Computed values

Within rVV10, a chromium dopant on a tantalum site (CrTa) in HfZrTaS6 [P3m1] (1 out of 4) is found to have a N(E) within ~0.4 eV of E_F of 0.262 states/eV per atom, a spin polarisation of the electronic states near the Fermi level of 0.89 % and a largest on-site spin moment of 2.746 μB. Within DFT-PBEsol, W5Al2C3 [R-3m] (remark: doubtful: the cell's symmetry or starting geometry may have kept it from a lower structure) is found to have a N(E) within ~0.4 eV of E_F of 0.636 states/eV per atom. ZrV4W [F-43m] was studied in DFT-r2SCAN, where its N(E) within ~0.4 eV of E_F equals 1.301 states/eV per atom. A neutral selenium-on-arsenic antisite (SeAs) (site 2 of 2) in Y8As4PSe3 [R-3m] (supercell size: 32 atoms) was studied in optPBE-vdW, where its N(E) within ~0.4 eV of E_F equals 0.327 states/eV per atom. VNi2Zn [P4/mmm] was studied in AM05, where its N(E) within ~0.4 eV of E_F equals 0.721 states/eV per atom. ZrPdAs [P31m] was studied in rVV10 (remark: doubtful: the average over energy may be far from the value at the Fermi level itself, and can even change the other way), where its N(E) within ~0.4 eV of E_F equals 0.595 states/eV per atom. MoRu2Ni2 [I4mm] was studied in r2SCAN-L, where its N(E) within ~0.4 eV of E_F equals 1.259 states/eV per atom. Within r2SCAN+SOC, an iridium dopant on a zinc site (IrZn) in Ti2ZnN MAX phase (1 out of 8) is found to have a N(E) within ~0.4 eV of E_F of 0.527 states/eV per atom. TiPt2CuAl2 [P2/m] was studied in DFT-HSE06, where its N(E) within ~0.4 eV of E_F equals 0.311 states/eV per atom. A tantalum dopant on a calcium site (TaCa) in SrCaRh2Ge2 [P4mm] (1 out of 4) was studied in DFT-HSE06, where its N(E) within ~0.4 eV of E_F equals 0.374 states/eV per atom. A platinum dopant on a silicon site (PtSi) in alpha-FeSi2 (doped with 6.25% platinum) was studied in WC, where its N(E) within ~0.4 eV of E_F equals 0.396 states/eV per atom. Within DFT-PBEsol, La4BiSb2Te [P-1] is found to have a N(E) within ~0.4 eV of E_F of 0.345 states/eV per atom.